Simulation summary

Q: What does LAK on r2SCAN geometries give for an O atom (bonded to 4 In at 2.21 to 2.40 Å) in amorphous InZnO_x (In/Zn = 2/1) (defect-free, quenched sample 6) (remark: such values missed their lab check; a learned potential made the glass)?
A: The quadrupole coupling C_Q of ¹⁷O is 2.13 MHz.

Q: What does r2SCAN meta-GGA give for an O atom (bonded to 2 Ga and 1 Zn; to 2 Ga and 2 Zn without the defect; 2.45 Å from the defect) at an O vacancy holding two H (charge +2; as one H on metal and a hydroxyl; the missing O was bonded to 1 In, 2 Ga and 1 Zn; nearest metals Ga at 1.7 Å, Zn at 2.0 Å, In at 2.2 Å, Ga at 2.9 Å and In at 3.8 Å) in a-In–Ga–Zn–O with cation ratio In:Ga:Zn = 2:1:1 (remark: such values missed their lab check; a learned potential made the glass)?
A: The quadrupole coupling C_Q of ¹⁷O is 4.90 MHz and the field-gradient asymmetry η is 0.48.

Q: What does r2SCAN meta-GGA give for an O atom (bonded to 4 Zn; 3.99 Å from the defect) at interstitial H (charge +1; as a hydroxyl; nearest metals Zn at 2.5 Å, Zn at 2.5 Å, Ga at 2.7 Å, Zn at 2.9 Å and Zn at 3.3 Å) in amorphous GaZnO_x (Ga/Zn = 1/5) (remark: such values missed their lab check; a learned potential made the glass; the sign means little, as η is near 1)?
A: The quadrupole coupling C_Q of ¹⁷O is 1.32 MHz and the field-gradient asymmetry η is 0.97.

Q: What does r2SCAN meta-GGA give for an O atom (bonded to 3 In and 1 Ga; 3.83 Å from the defect) at interstitial H (charge +1; as a hydroxyl; nearest metals Ga at 2.4 Å, Ga at 2.4 Å, Ga at 2.4 Å, In at 2.8 Å and In at 2.9 Å) in amorphous InGaO_x (In/Ga = 2/1) (remark: such values missed their lab check; a learned potential made the glass)?
A: The quadrupole coupling C_Q of ¹⁷O is 3.06 MHz and the field-gradient asymmetry η is 0.47.

Q: What does LAK on r2SCAN geometries give for an O atom (bonded to 1 In and 3 Zn; 3.51 Å from the defect) at an O vacancy with one H 2.4 Å away (charge -1; as H on metal; the missing O was bonded to 1 In and 3 Zn; the metals nearest to the vacant site are In at 1.7 Å, Zn at 1.8 Å, Zn at 2.0 Å, Zn at 2.3 Å and In at 3.3 Å) in amorphous InZnO_x (In/Zn = 1/3) (remark: such values missed their lab check; a learned potential made the glass; it may ionize in a larger cell; metals trap two of the electrons, and in HSE06 such forms are almost never as stable as charge +1)?
A: The quadrupole coupling C_Q of ¹⁷O is 2.17 MHz.

Task: estimate the LAK on r2SCAN geometries result for an O atom (bonded to 4 In; 3.10 Å from the defect) at an O vacancy with one H 3.3 Å away (charge -1; as H on metal; the missing O was bonded to 3 In and 1 Zn; the metals nearest to the vacant site are In at 1.7 Å, In at 2.1 Å, In at 2.5 Å, In at 2.7 Å and Zn at 3.7 Å) in a-In–Ga–Zn–O with cation ratio In:Ga:Zn = 3:1:2 (remark: such values missed their lab check; a learned potential made the glass; it may ionize in a larger cell; metals trap two of the electrons, and in HSE06 such forms are almost never as stable as charge +1).
Answer: quadrupole coupling C_Q of ¹⁷O -1.43 MHz

Q: What does LAK on r2SCAN geometries give for an O atom (bonded to 2 In, 1 Ga and 1 Zn; 3.36 Å from the defect) at interstitial H (charge -1; as H on metal; nearest metals In at 1.8 Å, Ga at 1.9 Å, In at 2.5 Å, Zn at 2.6 Å and In at 3.2 Å) in amorphous In-Ga-Zn oxide (In:Ga:Zn = 2:3:1) (remark: such values missed their lab check; a learned potential made the glass; usually not the lowest form at this charge)?
A: The quadrupole coupling C_Q of ¹⁷O is -3.22 MHz.

Task: estimate the r2SCAN with semicore states result for an O atom (bonded to 2 Ga and 1 Zn at 1.86 to 1.99 Å) in a-In–Ga–Zn–O with cation ratio In:Ga:Zn = 1:3:2 (defect-free, quenched sample 6) (remark: such values missed their lab check; a learned potential made the glass).
Answer: quadrupole coupling C_Q of ¹⁷O 4.75 MHz